Computed values

1. Pd8Te (I4/mmm): r2SCAN, from the Fermi surface average plasma frequency 4.30 eV
2. sigma-Ta₂Al (P4₂/mnm): r2SCAN, from the Fermi surface average plasma frequency 2.28 eV
3. CsCd (P-1): r2SCAN+rVV10, from the Fermi surface average plasma frequency 1.73 eV
4. TaPt (Pmma): r2SCAN, from the Fermi surface average plasma frequency 5.03 eV